Calculated properties

At the GGA-PBE level, Au2Cu3Al5 (C2/m) shows a mean bond length at the Au site for 11-fold coordination of 2.736 angstrom.

At the SevenNet-0 (machine-learned potential) level, a (1 0 0) slab of YGaAlN3 (P21) (slab thickness = 5.1 Å) shows a specific surface energy of 1.38 J/m2.